CdMg2ZnS4 (space group P3m1), P3m1 order with 30% unlike pairs; BLYP (remark: doubtful: it includes the strain energy of another functional's geometry); energy relative to the P3m1 ordering with 20% unlike pairs: -0.329 meV/atom
WTiSi2C4 (space group P3m1), P3m1 order with 10% unlike pairs; DFT (LDA) (remark: doubtful: it includes the strain energy of another functional's geometry); energy relative to the P3m1 ordering with 20% unlike pairs: -4.269 meV/atom